Calculated properties

As₂Br₃Cl₃I₆Sb₂, 2D sheet by MS2 (remark: doubtful: it includes the strain energy of another functional's geometry) => E_mix (reference: AsSbCl₃I₃ and AsSbBr₃I₃ sheets of the same type) 1.329 meV per atom